Calculated properties

4H-SiC, chromium substitutional on carbon, 4H phase, k site of the C sublattice, charge state 0, spin moment 2 μB, Cr relaxed off-center as in a vacancy–interstitial complex; r²SCAN; interatomic distance from Cr to each of its 3 nearest Si among the neighbours of Cr and of its original site 2.14 angstrom; Cr–Si bond-stretching force constant k (3 closest Si among the neighbours of Cr and of its original site) 15.7 eV/Å²; shortest Cr–C distance among the neighbors of Cr and of its initial site 2.28 angstrom; stretching constant k(Cr–C) for the nearest C among atoms neighboring Cr or its starting site 4.0 eV/Å²; d(Cr–C) for the 2nd–3rd closest C neighboring Cr or its starting site 2.30 angstrom; spring constant for stretching between chromium and each of the 2nd through 3rd closest carbon atoms adjacent to it or to its initial position 3.4 eV/Å²
InP in F-43m, ordered Ge-for-In substitution (1 per 8 In sites), In7GeP8 (F-43m), uncharged cell, stretched in the [111] direction with all other strains free to relax; r²SCAN; volume change at 15% tensile strain 8.8 %; volume change at 17.5% tensile strain 10.9 %; volume change at 20% tensile strain 13.3 %
hydroxylated α-Al2O3(0001), with 15.3 bridging OH per nm², band of the antisymmetric Mo-Cl stretch of Cl bonded to Mo (2 modes per cell) at the reacting site before the step O-MoCl4* + H2O → O-MoCl3(OH)* + HCl (earlier: MoCl5 binds at O-H and loses Cl as HCl), 1.4 nm² cell; rev-vdW-DF2 (remark: such values missed their lab check in r2SCAN+rVV10; less sure, as it couples to atoms that were held); intensity-weighted centroid of the harmonic frequencies 372 cm^-1
Al(CH3)3* + MoF6* → Al(CH3)3F* + MoF5* on Mo(111); RPBE//rev-vdW-DF2 (remark: the path may rise further; a lower minimum lies just before the saddle; only an estimate, as no saddle converged; further bonds break past the saddle); activation energy relative to the separately adsorbed reactants 0.38 eV
(001) face of bare monoclinic ZrO2, ordered monolayer of the phosphonic acid C6H7O3P (R-PO(OH)2 → RPO3H* + H*, R = phenyl, H* on a surface anion); rev-vdW-DF2 (remark: this kind of calculation missed its lab check; at one density or more, includes a rearrangement of the surface; at one density or more, protons moved, so the layer isn't quite the equation's product); molecular surface concentration (2.48 or 3.73, whichever has the lower energy per molecule) 2.48 molecules/nm²
•Ge≡Ge3 defect near the HfO2/Ge(001) interface, 0.7 Å into the Ge from interface 2, the lower (001) face of Ge against HfO2, total charge 0, reaction: Ge-H + HF → Ge-F + H2; HSE06 (remark: one path at one site in one model; an end point may not be fully relaxed; more than one step, with one saddle converged; HSE06 and r2SCAN have different tops; not checked against measurements); reverse energy barrier 0.64 eV
I_Se-doped wurtzite CdSe (P63mc, 2.78% of Se sites, 4.9×10²⁰ cm⁻³), regular array of uncharged dopant atoms, r2SCAN+rVV10-optimized cell of the undoped host, spin-orbit effects omitted; r²SCAN (remark: the same calculation in HSE06 missed its lab check); calculated shift in band-gap energy when the undoped host is given as many electrons, balanced by a uniform positive background charge -0.014 eV; increase in the absorption threshold energy on adding the same number of electrons to the undoped host in jellium 1.230 eV; electron optical effective mass (undoped host, same electron concentration, jellium background) 0.332 m₀; unscreened free-carrier plasma energy of the undoped crystal with as many electrons and a uniform neutralising background 1.42 eV
one rhenium atom on an unsupported 1H-phase MoSe2 monolayer with one selenium vacancy on the upper side, relaxed adsorption geometry, approach from above; r2SCAN+rVV10; atoms-in-molecules (AIM) charge on Re 0.08 e; local magnetic moment on the Re atom from Hirshfeld partitioning 2.55 Bohr magnetons; total spin magnetic moment 3 Bohr magnetons; shortest rhenium–molybdenum distance 2.59 angstrom
aqueous cleavage of the Ti-N bond of Ti(OH)3-NHTi(OH)3 (a cluster model of the oxidised surface of a nitride of Ti) by NH2OH (by its O), extra explicit waters: 3, etchant: 1 M, path: new group binds to the metal first; PBE0-D3(BJ)/SMD//B3LYP-D4 (remark: this method missed its lab check; rough, as its top isn't a saddle; the metal has fewer neighbors than in many solids, so may react far more easily than its film; the metal may hold too few waters; ωB97M-V's barriers on metals are below measured ones; forms with a further bridge, which can be much lower, were left out); ΔG‡(25 °C, largest rise from reactants or any earlier minimum) 15.4 kJ/mol; common logarithm of the transition-state theory (TST) rate per bond per second in 1 molar etchant at 25 °C 10.1
reaction of Al(C2H5)(CH3O)2 with CH3OH to form Al(CH3O)3 and C2H6 in the gas phase; PBE0-D3(BJ)//ωB97X-D3(BJ) (remark: the same calculation in ωB97M-V missed its lab check on activation energies); enthalpy of activation at 298 K (singlet pathway, from separated reactants) -21.3 kJ/mol
non-crystalline Ga-Zn oxide of metal composition Ga:Zn = 2:1, Ga atom (bonded to 4 O; 2.71 Å from the defect) at interstitial H (charge -1; as a hydroxyl; nearest metals Ga at 2.4 Å, Zn at 2.7 Å, Ga at 2.7 Å, Ga at 3.0 Å and Zn at 3.1 Å); LAK on r2SCAN geometries (remark: such values missed their lab check; a learned potential made the glass; metals trap two of the electrons); quadrupole interaction constant C_Q of the ⁷¹Ga nucleus 8.0 MHz
cluster of 5 W atoms on the bare RuAl(110) surface, most stable horizontal arrangement; PBEsol; closest W···W contact within the cluster 2.40 angstrom; distance to the nearest surface Ru atom 2.41 angstrom; net Bader charge of the cluster -0.31 e; total Hirshfeld spin moment of the cluster 0.0 Bohr magnetons; cluster–support adhesion energy, E_adh (gas-phase cluster fixed in the adsorbed geometry as reference, positive for binding) 18.85 eV
amorphous In-Ga oxide (In:Ga = 1:5), O atom (bonded to 1 In and 2 Ga at 1.84 to 2.10 Å), defect-free, quenched sample 4; LAK on r2SCAN geometries (remark: such values missed their lab check; a learned potential made the glass); ¹⁷O quadrupolar coupling constant C_Q 4.14 MHz
cleavage of AlH(CH3)2* into Al(CH3)2* and H* on Al/Cu-terminated η2-CuAl(001) (setting with b shortest and a longest); optB88-vdW//rev-vdW-DF2 (remark: the same calculation in rev-vdW-DF2 missed its lab check); activation barrier relative to the adsorbed reactant 0.74 eV; ETS relative to the gas-phase reactant -1.01 eV
PdSi in Pnma, free-standing 0.57 nm diameter [010] nanowire, 6 atoms per repeat, as Pd3Si3, 300 K, current along the wire; PBEsol + non-self-consistent spin-orbit coupling on rescaled r2SCAN geometries (remark: not checked against measurements; very sensitive to the Fermi level); ballistic Landauer conductance 1.33 G₀; ballistic conductance normalised to cross-sectional area 0.405 ×10¹⁵ S/m²; per-area ballistic conductance ratio (G/A)/(G/A)_bulk 0.822; conductivity normalised by its bulk value at the same constant τ 0.416
CH3OH adsorbed on Ru(10-15) precovered with 2.4 Me-amd per nm², 1.69 nm² cell, Me-amd: N,N'-dimethylacetamidinate; RPBE//rev-vdW-DF2 (remark: the same calculation in rev-vdW-DF2 missed its lab check on clean surfaces; the clean surface's cell may differ in width); coverage-induced change in adsorption energy from the clean surface (positive if weaker) 0.68 eV
trigonal Ta2N in P-31m, one C atom captured by the Ta monovacancy, 5 Ta neighboring C, with off-lattice displacement of host N; r²SCAN; closest C-Ta contact 2.11 angstrom; off-centre distance of carbon from the closest ideal nitrogen site (vacated) 0.03 angstrom; distance from C to the nearest Ta vacancy 2.1 angstrom
amorphous In-Ga-Zn oxide (In:Ga:Zn = 3:2:1), O atom (bonded to 3 In and 1 Ga; 3.44 Å from the defect) at interstitial H (charge +1; as a hydroxyl; nearest metals Zn at 2.4 Å, In at 2.6 Å, Zn at 2.8 Å, Ga at 3.2 Å and Ga at 3.4 Å); r²SCAN (remark: such values missed their lab check; a learned potential made the glass); ¹⁷O quadrupolar coupling constant C_Q -2.41 MHz; electric field gradient asymmetry parameter 0.48
the first transition state in the aqueous cleavage of the Si-Si bond of SiF-Si at a corner of a ten-atom cage cut from silicon and capped with H, as on a (111) face (a cluster model of silicon) by water (helped by H3PO4), 3 further explicit waters, etchant at 1 mol/L, associative path; at this point: Si-O forms; B3LYP-D4/C-PCM; Si-Si bond distance (bond to the leaving group) 2.408 angstrom; imaginary frequency magnitude 46 cm^-1; Si-O distance (forming bond) 1.920 angstrom; angle between the incoming and leaving groups at the reaction center 84 °
O_i near the o-Hf0.5Zr0.5O2(100)/a-Al2O3 interface, 0.6 Å into the orthorhombic Hf0.5Zr0.5O2 from interface 1, bonded to 1 Al + 1 Hf + 1 O + 1 Zr at charge +2, bonded to 1 Al + 1 Hf + 1 Zr at charge -2; HISS (remark: one site in one model; the defect moves or rebonds away from this site; the same calculation in HSE06 missed its lab check); E(+2/0) − Ev, orthorhombic Hf0.5Zr0.5O2 1.73 eV; E(0/-2) − Ev, orthorhombic Hf0.5Zr0.5O2 3.11 eV
the gas-phase protolysis SiBr4 + PH3 → PH2SiBr3 + HBr; PW6B95-D3(BJ)//ωB97X-D3(BJ); 298 K reaction enthalpy 53.6 kJ/mol
amorphous indium gallium zinc oxide with an atomic ratio of In:Ga:Zn = 2:1:1, Ga atom (bonded to 4 O; 3.57 Å from the defect) at an O vacancy (charge +2; the missing O was bonded to 3 In and 1 Zn; nearest metals In at 2.2 Å, In at 2.4 Å, In at 2.4 Å, Zn at 2.9 Å and Ga at 3.5 Å); HSE06 on r2SCAN geometries (remark: such values missed their lab check; a learned potential made the glass; includes a lasting rearrangement of the glass); quadrupole interaction constant C_Q of the ⁷¹Ga nucleus 19.7 MHz
clean (110)-oriented AlSb surface, reaction AsH3(g) → AsH2* + H* (dissociative adsorption; AsH2 goes to the Al atom and H to the Sb atom) at two bonded surface atoms (bare Al and bare Sb), in-plane supercell area 1.61 nm²; HSE06-D3(BJ)//r2SCAN+rVV10 (remark: r2SCAN+rVV10 missed its lab check on barriers; a higher saddle may lie on the way); energy barrier measured from the adsorbed state 1.10 eV; apparent barrier referenced to separated reactants 0.09 eV; barrier for the reverse reaction 0.61 eV
an adlayer of atomic N on Al-terminated Ni2Al3(10-11), 1.21 nm² cell; optB88-vdW//rev-vdW-DF2 (remark: not checked against measurements); integral formation energy per adsorbate at 0.8 nm⁻², referred to gaseous N2 -2.19 eV; integral formation energy per adsorbate at 2.5 nm⁻², referred to gaseous N2 -2.13 eV; integral formation energy per adsorbate at 4.1 nm⁻², referred to gaseous N2 -2.04 eV; integral formation energy per adsorbate at 12.4 nm⁻², referred to gaseous N2 -1.49 eV
the reaction MoCl5* → MoCl4* + Cl* on Si-terminated tetragonal MoSi2(112) precovered with 6.5 Cl per nm², 1.24 nm² cell; rev-vdW-DF2 (remark: this method missed its lab check on clean surfaces' barriers; the barrier may be far too high, as the path may not begin at the reactant's lowest pose; the saddle has no imaginary mode on a rigid slab; the surface itself rearranges; the layer rearranges into a higher form than its reference, and a lower one may exist; may include a further rebuilding of the surface; the saddle is mainly another motion than the bond's breaking; further bonds break past the saddle); ETS relative to the gas-phase reactant 0.41 eV
Si-Ge bond-breaking step in wet etching of SiGe (modeled by the SiH2(GeH3)-GeH3 cluster) by liquid water, in neat water with 4 additional explicit waters, direct route without adduct formation; ωB97M-V/C-PCM//B3LYP-D4 (remark: this method missed its lab check); G(reactant complex) − G(separated reactants) at 25 °C 35.8 kJ/mol; ΔG‡(TS1) from separated reactants for Si–O formation, Si–Ge cleavage and H transfer at 25 °C 130.6 kJ/mol; relative Gibbs energy ΔG of the intermediate (bond cleaved, incoming group bound to the central atom, 25 °C, separated reactants as zero) 110.4 kJ/mol; ΔG(TS2, 2 H transfers) vs. separated reactants at 25 °C 115.8 kJ/mol; ΔGPC relative to isolated reactants (T = 25 °C) -20.0 kJ/mol
3C-GaP, complex formed by a tellurium substitutional on phosphorus and an oxygen substitutional on phosphorus, charge +1, spin 1/2, about C1 symmetry, nucleus: P with 4 Ga at 2.32 to 2.37 Å, 2.37 Å from the atom with the most spin; HSE06 (remark: this charge is never the stable one; the isotropic part lacks core polarization); ³¹P A-tensor principal component of least magnitude 65.0 MHz; intermediate-magnitude principal value of the ³¹P hyperfine tensor 68.3 MHz; ³¹P HFC Azz (principal value of largest magnitude) 110 MHz
the aqueous cleavage of the Sn-O bond of Sn(OH)3-OSn(OH)3 (a cluster model of SnO2) by acid hydrolysis with H3O⁺, 3 further explicit waters, etchant at 1 mol/L, hydrolysis; ωB97M-V/C-PCM//B3LYP-D4 (remark: this method missed its lab check; the metal has fewer neighbors than in many solids, so may react far more easily than its film; the metal may hold too few waters; ωB97M-V's barriers on metals are below measured ones; forms with a further bridge, which can be much lower, were left out); ΔG‡(25 °C, largest rise from reactants or any earlier minimum) 54.7 kJ/mol
fluorinated hexagonal La2O3(0001), with 15.0 F per nm², band of the antisymmetric La-F stretch of F bonded to three La (mixed with the antisymmetric La-F stretch of F bonded to four La; La-F stretch of F bonded to three La; 4 modes per cell), 1.2 nm² per periodic cell; PBEsol (remark: not checked against measurements; one of several forms of this termination; less sure, as it couples to atoms that were held; rough, from few k-points); sum of the two in-plane components of the infrared intensity per cell 470 km/mol
short-circuited TiN(111)/Al0.67Sc0.33N(0001)/TiN(111) capacitor with a wurtzite film and Ti-terminated electrodes, 8 cation planes thick, ordered alloy with zigzag chains of the rarer cation, rock-salt TiN strained to fit the film, abrupt single-domain model, with Al in place of all the outermost cations at its top interface, polarized toward the top interface; HSE06 band edges on the r2SCAN+rVV10 line-up (remark: this method missed its lab check; the electrode is strained by up to 5.6%); electron barrier Φe at the interface with negative bound polarization charge 0.94 eV; EC − EF at the interface that the polarisation points towards 2.05 eV; p-type Schottky barrier with polarisation pointing away from the interface 3.31 eV; hole barrier height for polarization directed toward the interface 2.19 eV
the reaction HCOOH* → CHOH* + O* on Rh(111) precovered with 1.9 (EtCp) per nm², 1.57 nm² cell; RPBE//rev-vdW-DF2 (remark: not checked against measurements); energy change of the surface reaction, each species adsorbed on its own -0.13 eV
low-cristobalite SiO2(101) (single-silanol coverage: 4.9 nm⁻²), band of the Si-O stretch of O bonded to Hf and Si (mixed with the Hf-O stretch of O bonded to Hf and Si; one mode per cell) at the reacting site before the step O-HfCl3* + HCOOH → O-HfCl2(O2CH)* + HCl (earlier: HfCl4 binds at O-H and loses Cl as HCl), 1.6 nm² per periodic cell; r2SCAN+rVV10 (remark: such values missed their lab check in r2SCAN+rVV10); harmonic vibrational wavenumber ν̃ 1031 cm^-1; harmonic freq. (deuterated, H → D) 1033 cm^-1